r2SCAN+rVV10 gives an anatase TiO2 supercell of 16 formula units containing 4 P substituted for Ti and 1 Ti vacancy (stress-free P1 structure, lowest-energy arrangement identified, parent anatase axes, a ≤ b) (remark: not checked against measurements; includes local shifts around the defects) a site-averaged Ti polar displacement δ_a of 0.013 angstrom, an avg. Ti polar shift ∥ b of 0.120 angstrom, a mean Ti polar displacement along the c axis of 0.085 angstrom and a formal-charge ionic polarization of 38.2 μC/cm2.
PBEsol ΔSCF on r2SCAN+rVV10 geometries gives a C atom (in C3H9Si; bonded to 3 H and Si; one of 3 alike) of reacted SiMe3Cl (split into C3H9FSi (with F from the slab, with no bond to the surface) and Cl (on In)) on fluorinated bixbyite In2O3(111) with a bridging fluorine density of 3.4 × 10¹⁴ cm⁻² (0.56 nm⁻² coverage) (remark: not checked against measurements; other products may be lower) a ΔE_B(C 1s) relative to C bound to one Si and 3 H in gaseous (CH3)3SiCl of -0.38 eV.
RPBE//rev-vdW-DF2 gives the reaction cyclo[C(CHC)CCCHCH]* → cyclo[CCCCHCH]* + CHC* on Ru(10-15) precovered with 8.9 O per nm² (supercell area of 1.35 nm²) (remark: the layer rearranges into a higher form than its reference, and a lower one may exist; the search may have missed a lower arrangement of the layer) an activation energy from the adsorbed reactant of 1.48 eV, an E_a,rev (from separately adsorbed products) of 0.88 eV and a change in transition-state energy from the clean surface, with both energies relative to the gas of 2.33 eV.
HSE06 on r2SCAN geometries gives β-Ga2O3:V (C2/m) with [V] = 1.6×10²¹ cm⁻³ (4.17% of the Ga sites) (neutral dopant in a periodic supercell, site coordinated by 6 O, undoped r2SCAN lattice parameters, C_s site symmetry, without SOC) (remark: not checked against measurements) a valence-band shift ΔE_v relative to the undoped crystal, aligned at the host cores of -0.008 eV, a spectral weight retained by the valence band edge of 99 %, a V contribution to the valence band maximum of 0.1 %, a VBM spin splitting (minority − majority) of 0.004 eV, a doping-induced conduction band edge shift (aligned at the host cores) of 0.117 eV and a spectral weight retained by the conduction band edge of 98 %.
r2SCAN+rVV10 gives the band of the Sb-H stretch of SbH2 bonded to Si (the lower in wavenumber of 2 such; one mode per cell) at the reacting site after the step SbH3(g) → SbH2* + H* (at the two atoms of one dimer (bare Si and bare Si)) on pristine Si(001)(2×1) (2.4 nm² surface cell) (remark: not checked against measurements; the product may have lower forms) an IR intensity per cell with the field normal to the surface of 2.2 km/mol.
r2SCAN+rVV10 predicts that a supported 2-atom Fe cluster on adsorbate-free C54-TiSi2(001) (putative global minimum, including any reaction with the surface) (remark: may include a change of the surface itself; it reacts with the surface, and a lower structure may well be missing; the thin slab distorts; the surface is metastable, as it has a lower form) has a minimum intra-cluster Fe-Fe bond length of 2.30 angstrom, a distance to the nearest surface Si atom of 2.20 angstrom, a total Bader charge of the cluster of -1.08 e, a sum of the Hirshfeld spin moments of the cluster atoms of 4.0 Bohr magnetons and an adhesion energy of the cluster to the support, without cluster relaxation energy (positive = attractive) of 8.05 eV.
G0W0@ωB97X-D3(BJ)//ωB97X-D3(BJ) predicts that gaseous CF3OCF=CF2 (name: perfluoro(methyl vinyl ether)) (remark: not checked against measurements) has an electron binding energy of occupied level 16, numbered downward from the highest with degenerate levels taken together of 35.0 eV, an electron binding energy of occupied level 17, numbered downward from the highest with degenerate levels taken together of 39.3 eV and an electron binding energy of occupied level 19, numbered downward from the highest with degenerate levels taken together of 40.9 eV.
PW6B95-D3(BJ)//ωB97X-D3(BJ) gives the gas-phase oxidative addition Rh(C2H4)2(acac) + N2H4 → Rh(C2H4)2(acac)(NH2)2 (acac: acetylacetonate) (remark: the same calculation in ωB97M-V missed its lab check on activation energies; spin-contaminated) an enthalpy barrier at 298 K with respect to the free reactants on the singlet potential energy surface of 195.4 kJ mol⁻¹.
HSE06-D3(BJ)//r2SCAN+rVV10 predicts that the etch step (*Ge)GeBr3 + H2O(g) → *GeH + GeBr3(OH)(g) (H2O breaking the last Ge-Ge back bond) on Ge(111), with one H on each top Ge atom (1.25 nm² cell) (remark: r2SCAN+rVV10 missed its lab check on barriers; a barrierless path may exist; a lower path may exist; its electronic state is in doubt) has an activation energy from the adsorbed state of 2.48 eV, an E_TS (relative to separated reactants) of 2.24 eV, a transition-state energy relative to the adsorbed products of 1.59 eV and an overall energy barrier (largest increase from any state to a subsequent one, including desorption) of 2.48 eV.
r2SCAN predicts that Ga_Al substitutional defect at a 90° Shockley partial with Sb core in AlSb (F-43m) (Burgers vector 1/6⟨112⟩, line along ⟨110⟩, glide plane (111), core structure: glide set, with the double-period reconstruction, one defect per 17.5 Å of line) has a nearest-neighbor distance of Ga in bulk, q = 0 of 2.67 angstrom, a q_Löwdin(Ga), bulk, defect charge 0 of -0.16 e and a defect-induced volume change upon relaxation in the bulk, charge 0 of -1.2 Å3.
r2SCAN+rVV10 gives a surface Ni atom (bonded to 4 Si, and to O of the adsorbate; 0.1 Å above the adsorbate-free surface's top heavy atom) beside intact adsorbed Si(OEt)4 on bare, unpassivated NiSi(010) (space group No. 62, Pnma setting, b shortest) (0.44 nm⁻² coverage) (remark: the thin slab distorts; the surface is metastable, as it has a lower form) a Ni-Si bond length (min) of 2.23 angstrom, a Ni-Si bond length (max) of 2.35 angstrom and a d(Ni–O_ads) of 2.21 angstrom.
rev-vdW-DF2 gives the band of the symmetric N-H stretch of weakly hydrogen-bonded NH2 bonded to Si (one mode per cell) at the reacting site after the step Ru(chd)(CO)3 → Ru(chd)(CO)2* + CO (chd = 1,3-cyclohexadiene) on β-Si3N4(0001) with 6.0 NH2 and 6.0 NH per nm² (1.5 nm² cell) (remark: the product may have lower forms) a ⟨d⟩ of the stretching bonds of 1.019 angstrom.
r2SCAN on r2SCAN+rVV10 geometries gives a surface Hf atom (bonded to 4 O and 2 H; 0.8 Å below the adsorbate-free surface's top heavy atom) beside reacted Si2H6 (split into H5Si2 (on Hf and O) and H (on Hf)) on clean (001)-oriented monoclinic HfO2 surface (0.95 nm⁻² coverage) (remark: the surface is metastable, as it has a lower form; other products may be lower) a ground-state q_Bader(Hf) of 2.46 e and a Bader charge of Hf with the core hole (hole charge included) of 2.54 e.
DD-RSH-CAM gives a barium dopant on an aluminum site (Ba(Al)) in ordered Sc0.125Al0.875N (Cm) (chemically ordered alloy, 2a site, 4 N neighbors, mean bond length 1.91 Å) (remark: a lower state may be missing; this method missed its lab check on levels) a 0–0 transition energy for electron capture starting from charge state 0 of 3.95 eV, an E_rel (e⁻ capture at q = 0) of 0.84 eV, an average phonon energy for electron capture in charge state 0 of 66 meV, a Huang–Rhys factor (lower bound) for electron capture in the 0 charge state of 12.7, a classical CC-diagram barrier to nonradiative electron trapping by a defect of charge 0 of 2.89 eV and a luminescence peak if a centre of charge 0 captures an electron radiatively of 3.11 eV.
r2SCAN gives the hydrogen-oxygen pair (H(i)–O(S)) in 2H-MoS2 (2H polytype, at the measured lattice, charge 0, Cs symmetry, atom: the defect's H, with 1 O as neighbours) an on-site force constant along the stiffest axis (all other atoms fixed) of 43.9 eV/Å², a middle eigenvalue of the on-site force-constant matrix with all other atoms held fixed of 2.14 eV/Å², a self-force constant along the softest principal axis with the rest of the lattice frozen of 1.39 eV/Å² and a decrease in harmonic zero-point energy on replacing hydrogen with deuterium of 84 meV.
r2SCAN gives titanium diffusing by the vacancy mechanism in Al2Au (Fm-3m) (substitutional on the Al site, paired with V_Al) (remark: not checked against measurements) a solute–vacancy binding enthalpy at 0 K (positive when the pair is bound) of 0.02 eV.
HISS predicts that an antimony dopant on a nitrogen site (Sb(N)) in AlN (total magnetization (μB): 1 for q = +1, 0 for q = 0) (remark: such values missed their lab check) has a vertical PL energy, conduction band electron captured by the defect at q = +1 of 3.40 eV, a vertical optical ionization energy, electron to the conduction band, initial charge state 0 of 5.04 eV, a vertical PL energy, valence band hole captured by the defect at q = 0 of 1.58 eV and a vertical photoionization energy for hole emission from charge state +1 of 3.22 eV.
r2SCAN predicts that the hydrogen-magnesium pair (H(i)–Mg(Hf)) in ordered Hf0.5Zr0.5O2 (Pc) (total magnetization (μB): 1 for q = -2, 0 for q = -3) (remark: one charge is never the lowest (negative U); the pair isn't bound at some charges; one vibration describes it poorly; the host also self-traps holes; from an extrapolated curve; such barriers missed their lab check, and real ones can be far lower) has a classical h⁺ capture barrier (CCD curve crossing, q_initial = -3) of 0.08 eV and a non-radiative hole-capture barrier by Marcus theory, starting from charge state -3 of 0.00 eV.
r2SCAN+rVV10//rev-vdW-DF2 gives the reaction Sc(N(CH3)2)3* → Sc(N(CH3)2)2* + N(CH3)2* on Al/Sc-terminated Al3Sc(111) precovered with 6.9 CH3 per nm² (supercell area of 2.03 nm²) (remark: the same calculation in rev-vdW-DF2 missed its lab check on clean surfaces' barriers; getting through the layer probably has a higher barrier) an activation energy from the adsorbed reactant of 0.67 eV and an E_a,app (from the gas-phase reactant) of -0.63 eV.
r2SCAN gives Ta substituting for Al at the Σ5 (310)[001] symmetric tilt grain boundary in CsCl-type RhAl (substituting on the most open Al site, one solute atom per 0.84 nm²) (remark: not checked against measurements) an E_seg vs. substitutional solute in bulk RhAl (E_seg < 0: segregation favored) of -1.06 eV.
HSE06 on r2SCAN geometries gives an O atom (bonded to 1 In and 2 Ga; to 1 In and 3 Ga without the defect; 2.36 Å from the defect) at an O vacancy (charge +2; the missing O was bonded to 1 In, 1 Ga and 1 Zn; nearest metals Zn at 2.3 Å, In at 2.4 Å, Ga at 2.6 Å, In at 3.0 Å and In at 3.2 Å) in amorphous 2:3:1 indium-gallium-zinc oxide (remark: such values missed their lab check; a learned potential made the glass; includes a lasting rearrangement of the glass) an electric quadrupole coupling constant C_Q of the O-17 nucleus of 5.99 MHz.
PBEsol gives BeO (P63mc) (wurtzite-type, sheared along [1-100] on (0001) with the remaining stresses relaxed to zero) (remark: the same calculation in r2SCAN missed its lab check) an ideal shear strength τ_max (first peak of true stress vs. strain) of 25.5 GPa.
ωB97X-D3(BJ) predicts that an intermediate of the gas-phase ligand exchange Co(Me-amd)2 + Al(CH3)3 → Co(Me-amd)(CH3) + Al(Me-amd)(CH3)2 (quartet, with both the old and the new bonds; Me-amd: N,N'-dimethylacetamidinate) has a length of the Co–N bond that is cleaved in the reaction of 2.01 angstrom, a Mayer bond order of the Co–N bond broken in the reaction of 0.55, a length of the Al–C bond that is cleaved in the reaction of 2.05 angstrom, a Mayer bond order of the Al–C bond broken in the reaction of 0.74, a Co–C distance (bond formed in the reaction) of 2.30 angstrom and a Mayer bond order of the new Co–C bond made by the reaction of 0.39.
LDA gives (Sr, Hf)-codoped AlN in the rocksalt structure (12.5% and 12.5% of cation sites, respectively) (zero pressure, one Al36Sr6Hf6N48 SQS) (remark: the same calculation in r2SCAN+rVV10 missed its lab check) a total energy difference with respect to the wurtzite phase of 252.6 meV per formula unit.
HSE06 on r2SCAN geometries gives a Ga atom (bonded to 4 O; 2.33 Å from the defect) at interstitial H (charge +1; as a hydroxyl; nearest metals Ga at 2.3 Å, Ga at 2.5 Å, Ga at 2.6 Å, Ga at 2.7 Å and Ga at 2.9 Å) in amorphous In-Ga mixed oxide with a molar In-to-Ga ratio of 1:5 (remark: such values missed their lab check; a learned potential made the glass) a ⁷¹Ga QCC (C_Q) of 21.0 MHz.
r2SCAN+rVV10 gives the reaction O-Si(SiCl3)Cl2* + H2 → O-SiH(SiCl3)Cl* + HCl (co-reactant's ligand exchange; following O-H* + Si2Cl6 → O-Si(SiCl3)Cl2* + HCl; the grafted Si is bonded to one O of the surface; SiCl3 = trichlorosilyl) on α-cristobalite SiO2(101) with a single-silanol density of 4.9 nm⁻² (cell area 1.63 nm²) (remark: charges from the smooth valence density) an atoms-in-molecules (Bader) charge on the reacting silicon in the activated complex of 2.04 e and an atoms-in-molecules (Bader) charge on the reacting chlorine in the activated complex of -0.65 e.
harmonic transition-state theory on RPBE//rev-vdW-DF2 gives the reaction Rh(cod)(Cp)* → Rh(cyclo[CCHCHCHCH])(cod)* + H* on Rh(211) precovered with 1.1 (Cp) per nm² (1.78 nm² cell, cod: 1,5-cyclooctadiene) (remark: an adsorbate's ring lies on the surface, and has nearly left its metal; may be too fast, as any rise to the separated fragments isn't counted; the reactant is unbound in this method, so this means little) a lg(k_fwd/s⁻¹) at 200 °C of 10.0, a lg(k_fwd/s⁻¹) at 300 °C of 10.6 and a lg(k_fwd/s⁻¹) at 400 °C of 11.1.
r2SCAN+rVV10 predicts that the reaction Si-H + H2 → Si-H + H2 of one molecule with one Si-H bond in hydrogenated amorphous silicon carbonitride (SiCN:H) with 21% H (modelled as Si46N32C26H28) (at the bond with the lowest transition state found) (remark: barely checked against measurements; the glass is a bond-switching model; this glass's gap and easiest reactions may be those of defects; probably about 0.2 eV too low, to judge by coupled cluster on molecules) has an activation barrier ΔE‡ referenced to the molecule's most stable precursor state at the bond of 2.30 eV.
HSE06 gives oxygen vacancy near the Al2O3/Si(001) interface (5.3 Å into the amorphous Al2O3 from interface 2, the lower (001) face of Si against Al2O3, at a site bonded to 3 Al, Fermi level at the VBM of Si, against O2 molecules) (remark: one site in one model; not checked against measurements) a defect formation energy in charge state +1 of 6.10 eV and a defect formation energy in charge state 0 of 6.41 eV.
HSE06 predicts that Zn_Si near the a-SiO2/a-InGaZnO4 interface (model 2) (4-coordinated site (all O) in amorphous SiO2, 5.7 Å away from interface 2) (remark: one site in one model; involves a charge at which the stack's own anions bond to each other; not converged with the cell's size; this method missed its lab check; includes rebonding) has a vertical trap level E_T − E_V(a-InGaZnO4) for charge -1 → 0 of 0.25 eV, a relaxation energy after the vertical transition from charge -1 to 0 of 1.74 eV and a mass-weighted distortion ΔQ (0/-1) of 14.6 amu^½ Å.
rev-vdW-DF2 on r2SCAN+rVV10 geometries predicts that the reaction Ta-N + H2 → Ta-H + H-N of one molecule with one Ta-N bond in amorphous phase of Ta3N5 (one typical reaction site, bond length 2.15 Å, first shell of the attacked Ta: 6 N, of the leaving N: 4 Ta at 77°, 103° and 163° to the bond) (remark: barely checked against measurements; a learned potential made the glass; probably about 0.2 eV too low, to judge by coupled cluster on molecules; the search is unsure in glasses with a metal; the attacked bond doesn't fully break) has an energy of the transition state with respect to the separated reactants (free molecule and glass) of 1.80 eV.
r2SCAN predicts that an O atom (bonded to 4 In at 2.07 to 2.25 Å) in amorphous In-Zn mixed oxide with a molar In-to-Zn ratio of 2:1 (defect-free quenched configuration #4) (remark: such values missed their lab check; a learned potential made the glass) has an electric quadrupole coupling constant C_Q of the O-17 nucleus of 0.51 MHz and a η (EFG) of 0.34.